Zr$_2$SiN in R-3m by DFT (LDA) (remark: without LO-TO splitting) => highest phonon wavenumber at q = 0 (without LO–TO splitting) 545 cm^-1
TiNiSi$_4$ in R-3m, +0.75% uniaxial strain along [11-20] by DFT-r2SCAN (remark: without LO-TO splitting) => highest phonon wavenumber at q = 0 (without LO–TO splitting) 423 cm^-1
VMoNbS6 in Cm, +2% biaxial strain in the (001) plane by r2SCAN+D3(BJ) (remark: without LO-TO splitting) => highest phonon wavenumber at q = 0 (without LO–TO splitting) 412 cm^-1
Mg$_6$BeSe$_3$Te$_4$ in R3m by DFT-PBEsol (remark: without LO-TO splitting) => highest phonon wavenumber at q = 0 (without LO–TO splitting) 506 cm^-1